Simulation summary

According to PBEsol, Mg5Y (C2/m) has a density of states within about 0.2 eV of the Fermi level of 0.545 states/eV per atom and an energy relative to the Cmmm structure of 29.43 meV/atom.
At the MVS level, Cr8Ir (I4/mmm) (+3% uniaxial strain along [001], other dimensions held) shows a density of states within about 0.2 eV of the Fermi level of 1.022 states/eV per atom.
According to r²SCAN+SOC, hexagonal CrV₂B₆ (P6/mmm) has a density of states within about 0.2 eV of the Fermi level of 0.390 states/eV per atom, a largest spin moment on one atom of 1.863 μB and a largest orbital moment on one atom, in size of 0.012 μB.
According to PBEsol+SOC, cubic CdNi₇ (Fm3̄m) has a density of states within about 0.2 eV of the Fermi level of 1.354 states/eV per atom, a largest spin moment on one atom of 0.489 μB and a largest orbital moment on one atom, in size of 0.044 μB.
At the N12 level, trigonal Ni₂CuCo₃ (P3m1) shows a density of states within about 0.2 eV of the Fermi level of 1.052 states/eV per atom, a spin polarisation near the Fermi level of -70.20 % and a largest spin moment on one atom of 1.574 μB.
At the vdW-DF2 level, orthorhombic PdMo₅TiTa (Immm) shows a density of states within about 0.2 eV of the Fermi level of 0.978 states/eV per atom.
At the PBEsol level, trigonal Mo₂VTiN₄ (P3m1) (using the ZrVMo₂N₄ cell parameters) shows a density of states within about 0.2 eV of the Fermi level of 0.477 states/eV per atom.
According to WC, cubic Fe₄ReV (F4̄3m) has a density of states within about 0.2 eV of the Fermi level of 1.606 states/eV per atom, a spin polarisation near the Fermi level of -1.10 % and a largest spin moment on one atom of 1.482 μB.
According to rMS-RPBEl, orthorhombic NbTa₃C₄ (Fmm2) (using the NbW₃C₄ cell parameters) has a density of states within about 0.2 eV of the Fermi level of 0.718 states/eV per atom.
According to PBEsol, orthorhombic GaAlTi₄ (Cmmm) has a density of states within about 0.2 eV of the Fermi level of 0.657 states/eV per atom.
At the r²SCAN+SOC level, tetragonal TiPrGe (P4/nmm) (biaxial ε_∥ = +0.8%, (100) plane) (remark: doubtful) shows a density of states within about 0.2 eV of the Fermi level of 1.120 states/eV per atom.
At the mTASK level, tetragonal InPdZrLi (P4/nmm) shows a density of states within about 0.2 eV of the Fermi level of 0.195 states/eV per atom.
At the AM05 level, tetragonal Al₅NiCu₄ (P4/mmm) shows a density of states within about 0.2 eV of the Fermi level of 0.232 states/eV per atom.
According to LDA, Ti3Cr2C2N3 (I4mm) (at 8 GPa) has a density of states within about 0.2 eV of the Fermi level of 0.514 states/eV per atom, a spin polarisation near the Fermi level of 8.29 % and a largest spin moment on one atom of 2.054 μB.
According to r²SCAN+rVV10, monoclinic NiSbSe₄ (C2/m) has a density of states within about 0.2 eV of the Fermi level of 0.609 states/eV per atom.
At the LDA level, orthorhombic VC (Cmcm) shows a density of states within about 0.2 eV of the Fermi level of 0.518 states/eV per atom and a mean Fermi velocity of 4.598 10⁵ m/s.
At the PBEsol level, trigonal Mg₃Pt₂ (P3̄m1) shows a density of states within about 0.2 eV of the Fermi level of 0.384 states/eV per atom, a shear modulus (Hill average) of 39.91 GPa, a Young's modulus (Hill average) of 104.8 GPa, an elastic constant C11 of 143.1 GPa, an elastic constant C12 of 72.83 GPa and an elastic constant C13 of 58.22 GPa.
According to PBEsol, Nb2CoAl3 (Cmmm) has a density of states within about 0.2 eV of the Fermi level of 0.668 states/eV per atom, a spin polarisation near the Fermi level of -24.43 % and a largest spin moment on one atom of 0.542 μB.
According to BLYP, cubic NbHfBa₂O₆ (Fm3̄m) has a density of states within about 0.2 eV of the Fermi level of 0.240 states/eV per atom.
According to r²SCAN, B20 CrGe (P213) (+1.5% uniaxial strain along [111], other dimensions held) has a density of states within about 0.2 eV of the Fermi level of 0.500 states/eV per atom, a spin polarisation near the Fermi level of -55.62 % and a largest spin moment on one atom of 2.161 μB.
According to LDA (VWN), cubic Mn₇Ge (Fm3̄m) has a density of states within about 0.2 eV of the Fermi level of 1.896 states/eV per atom, a spin polarisation near the Fermi level of 4.12 % and a largest spin moment on one atom of 3.022 μB.
According to PBEsol, monoclinic Hf₄N₃ (C2/m) (biaxial ε_∥ = -1%, (001) plane) has a density of states within about 0.2 eV of the Fermi level of 0.331 states/eV per atom, an energy relative to the unstrained cell of 3.515 meV/atom and a mean in-plane stress, positive in tension of -4.400 GPa.
According to M06-SX, tetragonal PbLa₃N₂ (I4/mmm) (using the La₃SnN₂ cell parameters) has a density of states within about 0.2 eV of the Fermi level of 0.301 states/eV per atom.
At the PBEsol level, Ti2Ni4ZnAl (P-3m1) shows a density of states within about 0.2 eV of the Fermi level of 0.800 states/eV per atom.